Calculated properties

CH₃N(CH₂)CH₃(ads) → CH₃N(CH)CH₃(ads) + H(ads) on the Cu(111) surface was studied in optB88-vdW//rev-vdW-DF2 (remark: not checked against measurements), where its ΔEr (each adsorbed species calculated separately) equals 0.61 eV.

Within optB88-vdW//rev-vdW-DF2, AlHI₂ on the Al-terminated (110) surface of Al₃Ti (remark: the same calculation in rev-vdW-DF2 missed its lab check) is found to have a surface binding energy of the adsorbate, Eb (negative if bound) of -2.27 eV and a formation energy w.r.t. Al(s) + HI(g) + H₂(g) of -3.91 eV.

Within rev-vdW-DF2//r2SCAN+rVV10, hydroxylated anatase TiO₂(001) [4.7 terminal OH nm⁻², 1.6 OH nm⁻² → F] (1.28 nm² surface cell) (remark: a rebuilt layer, which a real surface needn't reach) is found to have an E_vac(modified) − E_vac(unmodified), each relative to the potential deep in the slab of 0.37 eV.

An O atom (bonded to 3 In and 1 Ga; 3.39 Å from the defect) at interstitial H (charge +1; as a hydroxyl; nearest metals Zn at 2.3 Å, In at 2.6 Å, In at 2.8 Å, Ga at 2.8 Å and Zn at 3.3 Å) in amorphous InGaZnO_x (In/Ga/Zn molar ratio 1/1/2) was studied in HSE06 on r2SCAN geometries (remark: such values missed their lab check; a learned potential made the glass), where its NQCC C_Q for ¹⁷O equals 1.79 MHz.

gaseous ScF (name: scandium monofluoride) was studied in r2SCAN-D4//ωB97X-D3(BJ) (remark: not checked against measurements), where its vertical electron affinity (VEA) equals 0.75 eV, its adiabatic electron affinity (AEA) equals 0.79 eV and its VDE (anion) equals 0.89 eV.

Within a collision-limit estimate on ωB97M-V//PBE0-D3(BJ), the gas-phase reaction HfF4(py) → HfF4 + pyridine (py: pyridine) (remark: not checked against measurements) is found to have a maximum possible log10 k∞ at 200 °C, k∞ in s⁻¹ of 5.5, a maximum possible log10 k∞ at 300 °C, k∞ in s⁻¹ of 7.6 and a maximum possible log10 k∞ at 400 °C, k∞ in s⁻¹ of 9.1.

Within r2SCAN+rVV10, the reaction CHO2* + H2 → HCOOH + H* at a full inhibitor layer of HCOOH (bound by HCOOH → CHO2* + ½ H2; 7.6 per nm²) on bare Ru(0001) (1.57 nm² cell) is found to have a H–O separation at the saddle point for the bond that forms of 1.11 Å, an interatomic H–H distance at the TS for a bond that breaks of 1.23 Å, a shorter of the two scissile oxygen–ruthenium bond distances at the transition state of 2.14 Å, an oxygen–ruthenium distance in the transition state for the longer of the two such bonds broken in the reaction of 2.47 Å, a lower bound on the imaginary frequency of the transition state of 204 cm^-1 and a ΔZPE‡ relative to the separated reactants of 0.11 eV.

A Ga atom (bonded to 4 O; 3.98 Å from the defect) at interstitial H (charge -1; as a hydroxyl; nearest metals Zn at 2.4 Å, Zn at 2.5 Å, Zn at 2.6 Å, In at 3.1 Å and Ga at 3.3 Å) in low-density a-InGaZnO₄ (ρ = 5.24 g/cm³) was studied in DFT-r2SCAN (remark: such values missed their lab check; a learned potential made the glass; metals trap two of the electrons, and in HSE06 such forms are almost never as stable as charge +1; includes a lasting rearrangement of the glass), where its NQCC C_Q for Ga-71 equals 23.0 MHz and its quadrupolar asymmetry parameter ηQ equals 0.76.

Randomly located carbon vacancy defects (V_C) in cubic TiC (#225) (C-site fraction 6%, overall site fraction 2.9/100) was studied in DFT-PBEsol, where its typical C–C nearest-neighbor distance equals 3.02 Å, its typical nearest-neighbor distance from C to Ti equals 2.12 Å and its typical Ti–Ti nearest-neighbor distance equals 2.98 Å.

one O atom on free-standing monolayer 1H-MoS2 with O in place of one S of the upper face (where it lands from above) was studied in r2SCAN+rVV10, where its highest harmonic wavenumber of the guest with the sheet frozen equals 912 cm^-1, its 2nd highest harmonic normal-mode frequency of the guest with all host atoms fixed equals 204 cm^-1 and its harmonic frequency of the adsorbate's 3rd highest mode (substrate held fixed) equals 196 cm^-1.

the gas-phase reaction MoCp(allyl)(CO)2 → Mo(allyl)(CO)2 + Cp was studied in a collision-limit estimate on ωB97M(2)//PBE0-D3(BJ) (remark: not checked against measurements; far from the other functionals; a ground state's spin is unsure), where its maximum possible log10 k∞ at 200 °C, k∞ in s⁻¹ equals -35.5, its maximum possible log10 k∞ at 300 °C, k∞ in s⁻¹ equals -25.5 and its maximum possible log10 k∞ at 400 °C, k∞ in s⁻¹ equals -18.6.

the aqueous cleavage of the Si-O bond of Si(OH)3-OAs(OH)2 (a cluster model of arsenic-doped oxide) by HF (3 further explicit waters, etchant at 1 mol/L, associative path) was studied in PBE0-D3(BJ)/SMD//B3LYP-D4 (remark: this method missed its lab check), where its effective activation Gibbs energy at 25 °C (maximum rise above the lowest preceding minimum, reactants included) equals 48.9 kJ/mol and its log10 of the pseudo-first-order Eyring rate constant per bond in s⁻¹ at 25 °C and 1 mol/L etchant equals 4.2.